At the transition-state theory on optB88-vdW//r2SCAN+rVV10 (no better than guessing on published processes) level, the initial uptake of tricarbonyl(trimethylenemethane)ruthenium with no inhibitor on Si(110), with one H on each top Si atom versus amorphous SiO2 with 4.1 OH per nm² (precursor at 10 Pa) (remark: r2SCAN+rVV10 missed its lab check on sticking probabilities; first steps on ideal surfaces, not a film's selectivity; one patch of a glass that a learned potential made; the limits are for a further step that takes 1 s or no time; the reference surface relaxed to a lower form; the slab has a lower form; this approach missed its lab check on selectivity) shows a lower limit of log10 of the uptake rate on H-terminated Si(110) over that on SiO2 (250 °C) of -11.3, a lower limit of log10 of the uptake rate on H-terminated Si(110) over that on SiO2 (350 °C) of -9.1, a upper limit of log10 of the uptake rate on H-terminated Si(110) over that on SiO2 (250 °C) of -9.0 and a upper limit of log10 of the uptake rate on H-terminated Si(110) over that on SiO2 (350 °C) of -5.2.